Simulation summary

At the DFT (r2SCAN) level, an isolated Cu solute atom in orthorhombic NiCo in Pmma shows a dilute heat of solution of Cu of 0.48 eV, a solution energy of Cu referenced to its chemical potential at saturation of 0.48 eV, a change in crystal volume on incorporating a single copper impurity of 1.1 Å^3 and a heat of solution at saturation minus that from the element of 0.00 eV.
At the DFT (r2SCAN) level, an isolated Cu solute atom in orthorhombic TaTiB$_{2}$ in Cmcm shows a dilute heat of solution of Cu of 1.55 eV, a solution energy of Cu referenced to its chemical potential at saturation of 1.81 eV, a change in crystal volume on incorporating a single copper impurity of 8.4 Å^3 and a heat of solution at saturation minus that from the element of 0.26 eV.
At the DFT (r2SCAN) level, a dilute Cu solute in Nb4Al4Si4C11 in R-3m shows a dilute heat of solution of Cu of 2.10 eV, a solution energy of Cu referenced to its chemical potential at saturation of 2.26 eV, a change in crystal volume on incorporating a single copper impurity of -0.7 Å^3 and a heat of solution at saturation minus that from the element of 0.16 eV.
According to DFT (r2SCAN), a dilute Cu solute in HfTaNbC3 in C2/m has a dilute heat of solution of Cu of 3.11 eV, a solution energy of Cu referenced to its chemical potential at saturation of 3.11 eV, a change in crystal volume on incorporating a single copper impurity of 8.7 Å^3 and a heat of solution at saturation minus that from the element of 0.00 eV.
At the DFT (r2SCAN) level, Cu as a dilute alloying solute in W2TaTiZrC5 in P3m1 shows a dilute heat of solution of Cu of 2.33 eV, a solution energy of Cu referenced to its chemical potential at saturation of 2.33 eV, a change in crystal volume on incorporating a single copper impurity of -1.2 Å^3 and a heat of solution at saturation minus that from the element of 0.00 eV.
According to DFT (r2SCAN), an isolated Cu solute atom in orthorhombic WTa$_{2}$C$_{3}$ in Pnma has a dilute heat of solution of Cu of 3.10 eV, a solution energy of Cu referenced to its chemical potential at saturation of 3.10 eV, a change in crystal volume on incorporating a single copper impurity of -1.8 Å^3 and a heat of solution at saturation minus that from the element of 0.00 eV.
At the DFT (r2SCAN) level, a dilute Cu solute in V5Si3 in I4/mcm shows a dilute heat of solution of Cu of 0.49 eV, a solution energy of Cu referenced to its chemical potential at saturation of 0.49 eV, a change in crystal volume on incorporating a single copper impurity of 0.5 Å^3 and a heat of solution at saturation minus that from the element of 0.00 eV.
According to DFT (r2SCAN), a dilute Cu solute in Co2VSi in Fm-3m has a dilute heat of solution of Cu of -0.26 eV, a solution energy of Cu referenced to its chemical potential at saturation of -0.26 eV, a change in crystal volume on incorporating a single copper impurity of -0.4 Å^3 and a heat of solution at saturation minus that from the element of 0.00 eV.